Calculated properties

With at 0 K, r2SCAN+rVV10, we obtain for Sr3Bi2O3Te3 (R3m) a max. clamped EO coefficient r_ij of 18.42 pm/V, a maximum n³r (clamped) of 398.5 pm/V and a n³r^S/ε in the optimum orientation (ε ∥ applied field) of 26.50 pm/V. Calculations on Bi2ZnPdO6 (P21/c) with r2SCAN yield an E_f of -1.09 eV per atom. Calculations on PdZr2SeS3 (Pm) with r2SCAN yield a calculated minimum vertical gap between the valence and conduction bands of 0.69 eV. Calculations on Zr2Ge2SbTe (P4mm) with r2SCAN yield a phonon-limited resistivity along the most conductive direction at room temperature of 23.64 μΩ cm, a maximum-to-minimum directional resistivity ratio of 7.61, a r2SCAN electron-phonon resistivity at 77 K in the Ziman approximation of 5.30 μΩ cm, a phonon-limited (1/ρ)(dρ/dT) at room temperature from r2SCAN of 0.36 % per K, an electron transport lifetime τ_tr at room temperature (Drude model, r2SCAN) of 11.6 fs and an unscreened plasma frequency ω_p from the r²SCAN functional of 3.56 eV. Calculations on Y2BiO2 (I4/mmm) with r2SCAN+rVV10 yield an average volume per atom of 19.9 A^3/atom. Calculations on Sc2HgH2 (I4/mmm) with r2SCAN yield a theoretical density of 7.08 g/cm³, a decomposition energy ΔE_d (compound minus competing phases) of -45 meV/atom, an E_coh per atom of 3.33 eV per atom and a DOS at the Fermi level of 0.27 per eV per atom. Calculations on potassium difluorodioxoiodate (Pca21) (window: 700 1400) with r2SCAN yield a position of the strongest Raman peak between 700 and 1400 cm⁻¹ of 804 cm^-1, a dS/dΩ of the strongest Raman line within 700–1400 cm⁻¹ of 295.4 10⁻⁹ per cm and steradian, a differential Raman cross-section per unit volume summed over all non-LO lines between 700 and 1400 cm⁻¹ of 701.0 10⁻⁹ per cm and steradian, a Raman area ratio A_peak/A_total (strongest peak within 700–1400 cm⁻¹ over full spectrum) of 27 % and a maximum zone-center phonon frequency without the nonanalytic correction of 849 cm^-1. With r2SCAN+rVV10, we obtain for La6ZnIn (P4/mmm) an E_f of -0.23 eV per atom. Calculations on LiPdH3 (Pm-3m) with PBE yield an average volume per atom of 8.6 A^3/atom. With r2SCAN with the coupling to phonons, we obtain for ErNb4C5 (I4/m) a Sommerfeld constant γ from r2SCAN of 13.19 mJ/(mol K²). In experiments on Ga2S3 (Cc), the density is 3.75 g/cm³ and the cohesive energy is 3.92 eV per atom (heats of formation). Calculations on alpha′-digallium trisulfide (Cc) with r2SCAN yield a theoretical density of 3.56 g/cm³, a decomposition energy ΔE_d (compound minus competing phases) of -32 meV/atom and an E_coh per atom of 3.72 eV per atom. With r2SCAN+rVV10, we obtain for Na4WMo3O14 (P21) a net magnetization of 0.00 μB per atom.